Computed values

compound & symmetry & system & method & remark & result \\
\hline
Be8Cd8Ge16BiP31 & P1 & (10-1) surface & r2SCAN meta-GGA & may be polar & surface energy 0.9 J/m² \\
ScAl$_{53}$N$_{54}$ & R3 & - & r2SCAN meta-GGA & - & volume 10 Å³ per atom \\
Fe2Pt3 & Fdd2 & - & r2SCAN meta-GGA & - & net moment 1.5 μB per atom \\
wurtz-kesterite Li$_{2}$ZnSnS$_{4}$(010) surface & - & - & DD-RSH-CAM, as a correction to r²SCAN+rVV10 & - & ionisation energy by DD-RSH-CAM 7.44 eV; electron affinity by DD-RSH-CAM 3.21 eV \\
SnGe$_{3}$Te$_{4}$ & R3m & - & r²SCAN+rVV10 & - & net moment 0.0 μB per atom \\
AgHg$_{2}$GaSe$_{4}$ & I-42m & neutral vacant selenium site, in the selenium-rich limit & r²SCAN+rVV10 & - & defect formation energy 1.7 eV \\
Ti$_{2}$Ni$_{2}$Ga & P4$_{2}$/mnm & - & r2SCAN meta-GGA & - & net moment 0.0 μB per atom \\
TiTa$_{2}$C$_{3}$ & Immm & dilute solid solution of hafnium & r2SCAN meta-GGA & - & heat of solution of Hf -2.17 eV; heat of solution of Hf at saturation 0.15 eV; change of volume by one atom of Hf 4.3 Å³ \\
ilmenite-type MgSiO$_{3}$ & - & phosphorus interstitial & r2SCAN meta-GGA & with the framework broken & binding energy of one added P atom -8.98 eV \\
Zr$_{4}$O(01-15) surface & R-3 & - & r2SCAN meta-GGA & - & surface energy 2.1 J/m² \\
RbNdSe$_{2}$ & R-3m & - & DD-r²SCANH & 4f levels left out & calculated band gap 3.3 eV \\
AgMgGaTe$_{3}$(110) surface & C222$_{1}$ & - & DD-RSH-CAM, as a correction to r²SCAN+rVV10 & about 0.4 eV more on a face of like energy & ionisation energy by DD-RSH-CAM 5.49 eV; electron affinity by DD-RSH-CAM 3.13 eV \\
Ag$_{2}$CuSbTe$_{4}$ & I-4 & - & r2SCAN meta-GGA & - & net moment 0.0 μB per atom \\
In2ZrSe3 & P21/m & - & r2SCAN meta-GGA & - & energy of formation -1.0 eV per atom \\
KMo$_{3}$Se$_{3}$(10-10) surface & P6$_{3}$/m & - & the study of adsorption in HSE06 (starting from r²SCAN's structures) & at this coverage & adsorption energy of H by HSE06 1.06 eV; adsorption energy of OH by HSE06 0.697 eV; adsorption energy of H less that of OH by HSE06 0.37 eV \\
ThIr3 & R-3m & (10-11) surface & r2SCAN meta-GGA & - & work function 3.4 eV \\